Computed values

Formula & Symmetry & System & Method & Result \\
\hline
rhombohedral TaVCrC$_{2}$ & R3m, #160 & N on the C site (N$_{C}$) (next to 3 Ta and 3 V), substituted fraction x = 1/14 & r2SCAN meta-GGA & a-axis length 2.984 Å; c-axis lattice parameter 20.67 Å; mean distance between the dopant and its 6 nearest neighbours 2.124 Å; relative change in mean atomic volume -0.277 % \\
tetragonal Cd$_{4}$MnSe$_{4}$Te & I$\bar{4}$, #82 & P on the Te site (PTe), substituted fraction x = 1/4 & r2SCAN meta-GGA & a-axis length 9.698 Å; c-axis lattice parameter 6.102 Å; mean distance between the dopant and its 4 nearest neighbours 2.497 Å; relative change in mean atomic volume -1.791 % \\
tetragonal AgNi$_{5}$Te$_{8}$ & I$\bar{4}$m2, #119 & - & r2SCAN meta-GGA & a-axis length 7.689 Å; c-axis lattice parameter 10.87 Å \\
orthorhombic FrTl$_{3}$I$_{4}$ & Cmmm, #65 & Cd on the Tl site (CdTl) (site 1 of 2), substituted fraction x = 1/12 & r2SCAN meta-GGA & a-axis length 10.31 Å; b 14.51 Å; c-axis lattice parameter 5.096 Å; mean distance between the dopant and its 6 nearest neighbours 3.344 Å; relative change in mean atomic volume -1.341 % \\